Y10PN [P2/m], +3% biaxial strain in the (001) plane / optB88-vdW / density of states within about 0.4 eV of the Fermi level: 1.317 states/eV per atom / energy relative to the unstrained cell: 17.79 meV/atom / mean in-plane stress, positive in tension: 3.062 GPa
triclinic TaNbW10 [P-1, No. 2] / rVV10 / density of states within about 0.4 eV of the Fermi level: 0.396 states/eV per atom
Zr6CN5 [R32], on the lattice of Nb6CN5 / r2SCAN+rVV10 / density of states within about 0.4 eV of the Fermi level: 0.496 states/eV per atom
tetragonal VNi2Ga3 [P4/mmm, No. 123] / GGA-PBEsol / density of states within about 0.4 eV of the Fermi level: 0.521 states/eV per atom / highest zone-centre vibration of the computed cell: 313.5 cm⁻¹
cubic Hf3InN4 [Pm-3m, No. 221] / LDA / density of states within about 0.4 eV of the Fermi level: 0.265 states/eV per atom / energy of mixing from HfN and InN in the Fm-3m structure: 150.6 meV/atom
hexagonal ZrTa2AlC2 [P63mc, No. 186] / r2SCAN-L / density of states within about 0.4 eV of the Fermi level: 0.307 states/eV per atom
tetragonal Ti2SiC [P4/mmm, No. 123] / MS-B86bl / density of states within about 0.4 eV of the Fermi level: 0.221 states/eV per atom
rhombohedral ScAl3 [R-3m, No. 166] / HSE / density of states within about 0.4 eV of the Fermi level: 0.266 states/eV per atom
tetragonal Ta3Mo2Rh [P4/mmm, No. 123] / r²SCAN / density of states within about 0.4 eV of the Fermi level: 0.606 states/eV per atom
orthorhombic Sc4Ag4Al3In [Imm2, No. 44] / OFR2 / density of states within about 0.4 eV of the Fermi level: 0.661 states/eV per atom
trigonal TiSnPt3Se10 [P3m1, No. 156], at 1.5 GPa / GFN1-xTB (tight binding) / density of states within about 0.4 eV of the Fermi level: 0.740 states/eV per atom
trigonal Cu2Al3 [P-3m1, No. 164] / WC / density of states within about 0.4 eV of the Fermi level: 0.257 states/eV per atom
monoclinic Pt4S2SeOTe4 [Cm, No. 8] / r2SCAN+rVV10+SOC / density of states within about 0.4 eV of the Fermi level: 0.244 states/eV per atom
NiPtTe10 [C2/m] / HISS / density of states within about 0.4 eV of the Fermi level: 0.262 states/eV per atom / energy of mixing from PtTe5 and NiTe5 in the P2/m structure: 3.885 meV/atom
tetragonal La4Sn3PbO4 [I4mm, No. 107] / BEEF-vdW (remark: doubtful) / density of states within about 0.4 eV of the Fermi level: 0.327 states/eV per atom
tetragonal HfTaGa [P4/nmm, No. 129] / SCAN (remark: doubtful) / density of states within about 0.4 eV of the Fermi level: 0.674 states/eV per atom
Nb3SnS8 [P-3m1] / HSE06+D3(BJ) / density of states within about 0.4 eV of the Fermi level: 0.385 states/eV per atom / shear modulus (Hill average): 35.99 GPa / Young's modulus (Hill average): 84.00 GPa / elastic constant C11: 130.8 GPa / elastic constant C12: 1.71 GPa / elastic constant C13: 17.27 GPa
tetragonal Sc4Hf2AlInC2 [I4/mmm, No. 139] / r²SCAN / density of states within about 0.4 eV of the Fermi level: 0.383 states/eV per atom / highest zone-centre vibration of the computed cell: 574.3 cm⁻¹ / energy of mixing from Sc2HfInC and Sc2HfAlC in the P4/mmm structure: 1.160 meV/atom
orthorhombic Ag3Cu5 [Cmmm, No. 65] / LDA / density of states within about 0.4 eV of the Fermi level: 0.295 states/eV per atom
monoclinic CaRu2S2O4 [C2, No. 5] / GGA-PBEsol (remark: doubtful) / density of states within about 0.4 eV of the Fermi level: 0.599 states/eV per atom / highest zone-centre vibration of the computed cell: 588.9 cm⁻¹ / largest spin moment on one atom: 0.701 μB
tetragonal HfTa2O4 [I41/amd, No. 141] / HISS (remark: doubtful) / density of states within about 0.4 eV of the Fermi level: 0.229 states/eV per atom
orthorhombic Ge2Sn2Si3C [Amm2, No. 38] / r²SCAN / density of states within about 0.4 eV of the Fermi level: 0.081 states/eV per atom / highest zone-centre vibration of the computed cell: 539.6 cm⁻¹
Y6AsPSe4 [C2/m] / AM05 / density of states within about 0.4 eV of the Fermi level: 0.418 states/eV per atom
monoclinic AlIn2GaPSb3 [Pm, No. 6] / rev-vdW-DF2 / density of states within about 0.4 eV of the Fermi level: 0.123 states/eV per atom
tetragonal MnNi2SnN [P4/mmm, No. 123] / HSEsol / density of states within about 0.4 eV of the Fermi level: 0.309 states/eV per atom / spin polarisation near the Fermi level: 9.42 % / highest zone-centre vibration of the computed cell: 605.5 cm⁻¹ / largest spin moment on one atom: 3.312 μB
Cs2PdCuCl6 [I4/mmm] / GGA-PBEsol / density of states within about 0.4 eV of the Fermi level: 0.218 states/eV per atom
tetragonal LaW2Si2C [P4/mmm, No. 123] / LDA / density of states within about 0.4 eV of the Fermi level: 0.437 states/eV per atom
tetragonal ZrMo2N3 [P4/mmm, No. 123] / vdW-DF3-opt1 / density of states within about 0.4 eV of the Fermi level: 0.651 states/eV per atom
orthorhombic TaV2Pd2 [Fmmm, No. 69] / r²SCAN / density of states within about 0.4 eV of the Fermi level: 0.914 states/eV per atom / highest zone-centre vibration of the computed cell: 260.4 cm⁻¹ / energy of mixing from Ta3Pd2 and V3Pd2 in the I4/mmm structure: 63.70 meV/atom
monoclinic ScInZr4N6 [C2/m, No. 12] / LDA / density of states within about 0.4 eV of the Fermi level: 0.243 states/eV per atom
monoclinic Nb2Ni3Pt [C2, No. 5] / r²SCAN / density of states within about 0.4 eV of the Fermi level: 0.704 states/eV per atom / shear modulus (Hill average): 72.01 GPa / Young's modulus (Hill average): 195.3 GPa / highest zone-centre vibration of the computed cell: 276.5 cm⁻¹ / Poisson's ratio (Hill average): 0.356 / longitudinal speed of sound in a polycrystal: 5.342 km/s
Y2ZnIn [P4/mmm] / GGA-PBEsol / density of states within about 0.4 eV of the Fermi level: 0.681 states/eV per atom